First-principles data

Q: What does PBEsol ΔSCF on r2SCAN+rVV10 geometries give for a Br atom (bonded to Si and Co of the surface; one of 2 alike) of reacted SiBr4 (split into Br2Si (on Co and Si) and 2 × Br (on Co and Si)) on CoSi2(111) without adsorbates, its outer trilayer consisting of one Co plane between two Si planes (coverage 0.91 per nm²) (remark: its lab check passed, but had no case like this; other products may be lower)?
A: The Br 3d5/2 core-level binding energy relative to EF (calibrated against one experimental peak) is 69.01 eV.

Task: estimate the HSE06 result for Co incorporated on the Al sublattice in rhombohedral perovskite LaAlO3 (with the pure elements as reservoirs) (remark: a hybrid suits this metal reservoir poorly; not checked against measurements).
Answer: energy of defect formation with the Fermi level at the gap centre 4.61 eV, stable charge state q at midgap EF -1 e, defect formation energy at the valence band maximum (q = +1) 3.80 eV, defect formation energy at the valence band maximum (q = 0) 4.76 eV, defect formation energy at the valence band maximum (q = -1) 7.35 eV and defect formation energy at the valence band maximum (q = -2) 12.52 eV

Task: estimate the r2SCAN result for the 14 O atoms (those within 4 Å of the defect) at an O vacancy (charge +2; the missing O was bonded to 2 In, 1 Ga and 1 Zn; nearest metals In at 2.3 Å, In at 2.3 Å, Ga at 2.3 Å, Zn at 2.4 Å and Ga at 3.6 Å) in amorphous In-Ga-Zn-O (In:Ga:Zn = 3:2:1) (remark: not checked against measurements; a learned potential made the glass; includes a lasting rearrangement of the glass; without the cell's charged background, about 0.2 eV higher per unit of positive charge).
Answer: average initial-state O 1s BE shift vs. the same atoms in the defect-free cell 0.25 eV

Task: estimate the transition-state theory on RPBE//r2SCAN+rVV10 result for the reaction AsH3(g) → AsH2* + H* (dissociative adsorption; AsH2 goes to the Ga atom and H to the N atom) at two bonded surface atoms (bare Ga and bare N) on clean (11-20) surface of GaN (1.14 nm² cell) (remark: r2SCAN+rVV10 missed its lab check on barriers; a higher saddle may lie on the way).
Answer: log10(r/s⁻¹) per free site from the gas at 1 Torr and 700 °C -1.6, log10(r/s⁻¹) per free site from the gas at 1 Torr and 900 °C -0.7 and log10(r/s⁻¹) per free site from the gas at 1 Torr and 1100 °C -0.1

Q: What does harmonic transition-state theory on RPBE//rev-vdW-DF2 give for the reaction H2* → 2 H* on Ir(111) precovered with 2.5 Me-amd per nm² (1.61 nm² cell, Me-amd: N,N'-dimethylacetamidinate) (remark: the saddle is mainly another motion than the bond's breaking)?
A: The log10(k1/s⁻¹), forward step, T = 200 °C is 10.8, the log10(k1/s⁻¹), forward step, T = 300 °C is 11.0, the log10(k1/s⁻¹), forward step, T = 400 °C is 11.2, the log10 of the backward rate constant in site⁻¹ s⁻¹ at 300 °C and unit coverages is 7.5 and the log10(reaction probability per collision from the gas) at 300 °C, site blocking by the layer ignored is -2.8.

Q: What does HSE06 give for N on O's site next to a vacancy of O in β-Ga2O3 (C2/m) (on the O site with 4 Ga neighbours at a mean 2.01 Å and the O site with 3 Ga neighbours at a mean 1.87 Å, net spin 1 μB at charge +2 and 0 μB at charge +1, in a metastable form at charge +1) (remark: such values missed their lab check)?
A: The energy released on relaxing charge state +2 from the equilibrium geometry of charge state +1 to its own is 1.10 eV, the Huang–Rhys S of the final charge state +2 after a vertical transition at the geometry of charge state +1 is 25, the effective mode energy in charge state +2, one-dimensional +2/+1 configuration coordinate is 38 meV, the energy released on relaxing charge state +1 from the equilibrium geometry of charge state +2 to its own is 1.12 eV, the Huang–Rhys S of the final charge state +1 after a vertical transition at the geometry of charge state +2 is 25 and the effective mode energy in charge state +1, one-dimensional +2/+1 configuration coordinate is 39 meV.

Q: What does LAK on r2SCAN+rVV10 geometries give for 2H-WS2 (P63/mmc) with I on 6.25% of the S sites (2.3×10²¹ cm⁻³) (bulk layered crystal, periodic array of neutral dopants, at the undoped r2SCAN+rVV10 lattice, no spin-orbit coupling) (remark: the same calculation in HSE06 missed its lab check)?
A: The optical mass m_opt of the unperturbed host bands filled to the same electron concentration is 0.646 m₀ and the unscreened plasma energy of the undoped host in the rigid-band approximation at the same electron concentration is 2.22 eV.

Task: estimate the HSE06 ΔSCF on r2SCAN geometries result for N incorporated on the Se sublattice next to Re incorporated on the W sublattice in 2H-WSe2 (2H polytype, at the measured lattice, charge 0, atom: Re with 1 N at 2.03 Å and 5 Se at 2.51 to 2.53 Å, part of the defect) (remark: such values missed their lab check, which had only other elements; the frozen core may make Re's shifts too large).
Answer: Re 4f core-level shift with respect to Re_W in the +1 charge state -0.23 eV

Q: What does PBEsol give for Mn diffusion along the Σ7 (111) twist grain boundary in fcc Cu (remark: the same calculation in r2SCAN missed its lab check)?
A: The segregation energy referenced to the solute's lowest-energy site in bulk Cu (negative values favor segregation) is -0.02 eV.

Q: What does r2SCAN give for an O atom (bonded to 3 Ga; 2.55 Å from the defect) at an O vacancy (charge 0; the missing O was bonded to 2 Ga and 1 Zn; nearest metals Ga at 1.6 Å, Zn at 1.8 Å, Ga at 2.3 Å, Ga at 2.5 Å and Zn at 3.4 Å) in amorphous Ga-Zn-O with Ga:Zn = 2:1 (remark: such values missed their lab check; a learned potential made the glass)?
A: The ¹⁷O NMR quadrupolar coupling parameter C_Q is 5.70 MHz and the EFG asymmetry parameter η is 0.19.

Q: What does DD-r2SCAN give for Ti incorporated on the Hf sublattice next to H at an interstitial site in m-HfO2 (net spin 0 μB at charge +1 and 1 μB at charge 0, in a metastable form at charge +1) (remark: such values missed their lab check)?
A: The emission FWHM at 0 K for electron capture in charge state +1 is 0.60 eV.

Task: estimate the PBEsol on HSE06 geometries result for F on O's site next to Zr on Al's site in α-Al2O3 (R-3c) (charge +1, spin 1/2, about C1 symmetry, nucleus: Al with 6 O at 1.84 to 2.00 Å, 3.56 Å from the atom with the most spin).
Answer: quadrupole coupling constant CQ(²⁷Al) -4.97 MHz and Voronoi atomic spin population ρ 0.005 electrons

Task: estimate the PBEsol at r2SCAN's lattice result for Al incorporated on the La sublattice next to Hf incorporated on the La sublattice in hexagonal La2O3 (P-3m1, #164) (charge -1, C1 symmetry, local vibrational mode: the highest of 4 found about its light atoms, mainly a stretch of O-Al) (remark: its lab check passed, but had no case like this).
Answer: harmonic vibrational wavenumber 696 cm-1

Q: What does LAK on r2SCAN geometries give for an O atom (bonded to 2 In and 2 Zn; 3.52 Å from the defect) at an O vacancy holding one H (charge +1; as H on metal; the missing O was bonded to 3 In and 1 Zn; nearest metals In at 2.0 Å, Zn at 2.2 Å, In at 2.2 Å, In at 2.7 Å and Zn at 3.3 Å) in amorphous In-Zn-O with In:Zn = 2:1 (remark: such values missed their lab check; a learned potential made the glass)?
A: The ¹⁷O NMR quadrupolar coupling parameter C_Q is -0.64 MHz.

Task: estimate the harmonic transition-state theory on rev-vdW-DF2 result for the reaction CH3CHCH2* → CH2CHCH2* + H* on Al-terminated Ni2Al3(10-11) (remark: this method missed its lab check on barriers).
Answer: log10(k1/s⁻¹), forward step, T = 200 °C 3.3, log10(k1/s⁻¹), forward step, T = 300 °C 5.0, log10(k1/s⁻¹), forward step, T = 400 °C 6.2, log10 of the backward rate constant in site⁻¹ s⁻¹ at 300 °C and unit coverages 3.4 and log10 of the reactive sticking coefficient at 300 °C 0.0

Task: estimate the PBEsol result for the band of the skeletal bend at C bonded to three C and N (mixed with the skeletal bend at Mo bonded to four N; rock of CH3 bonded to C; one mode per cell) at the reacting site after the step N-H* + Mo(NtBu)2(NMe2)2 → N-Mo(NtBu)2(NMe2)* + HNMe2 on β-Si3N4(0001) with surface densities of 6.0 nm⁻² for NH2 and 6.0 nm⁻² for NH (1.5 nm² cell) (remark: such values missed their lab check in r2SCAN+rVV10; the product may have lower forms).
Answer: ω_harm 447 cm-1